Computed values

[DFT (r2SCAN)] manganese cobalt rhodium antimonide (MnCoRhSb) in P4/nmm, tetragonal: incompressibility = 177 GPa
[r²SCAN+D4] tungsten dioxide in R3m, rhombohedral: net spin moment = 0.00 μB per atom
[DFT (r2SCAN)] (001) intermetallic NbPt surface in P4/nmm, tetragonal: surface energy σ = 1.47 J m⁻²
[hybrid DFT (HSE06)] yttrium aluminum oxide (Y3AlO6) in Cmc21, orthorhombic: volume per atom = 13.0 A^3/atom
[DFT (r2SCAN)] barium lanthanum copper telluride (BaLaCuTe3) in Pnma, orthorhombic, neutral vacant tellurium site: change in net magnetic moment per vacancy = 0.00 μB
[r²SCAN+rVV10] Tl2Si2O7 in C2/m: net spin moment = 0.00 μB per atom
[derived from HSE06, and from the study of doping limits (r²SCAN+rVV10, against HSE06's band edges)] niobium trisulfide-I in P-1, triclinic: energy span from the hole-doping limit to the electron-doping limit = 1.40 eV
[the study of a defect in HSE06 (with r²SCAN's lattice and size correction)] bixbyite neodymium(III) oxide, vacant oxygen site (remark: 4f levels left out): donor level below the CBM (HSE06) = 0.98 eV, EA − E_VBM of the defect (HSE06) = 4.81 eV, HSE06-calculated depth of the deepest anion vacancy defect level, measured from the nearer of the VBM and CBM = 1.99 eV
[G0W0 with spin-orbit coupling] Li2SrCdAs2 in P3m1: calculated energy gap = 1.08 eV
[DFT (r2SCAN)] dysprosium indium oxide (DyIn3O6) in I212121, orthorhombic, (110)-oriented surface: surface energy σ = 1.30 J m⁻²
[DFT (r2SCAN)] (102) Lu2Si3O3N4 surface in P-421m, tetragonal: surface energy σ = 1.90 J m⁻²
[a learned potential, harmonic, on a structure that the potential relaxed and DFT didn't] GdSn22SbO48 in Cmm2, orthorhombic: lowest Γ-point optical phonon frequency from a machine-learned potential (negative if imaginary) = 45 cm⁻¹, ω_max(Γ) (MLIP, no LO-TO splitting) = 808 cm⁻¹, lowest phonon frequency at cell-doubling wavevectors from a machine-learning potential (negative if imaginary) = 39 cm⁻¹, wavenumber of the largest imaginary mode from a machine-learned force field (written as negative, 0 if absent) = 0 cm⁻¹, upper limit of the phonon spectrum predicted by an ML potential = 811 cm⁻¹, first moment of the normalised phonon DOS from a machine-learned potential = 395 cm⁻¹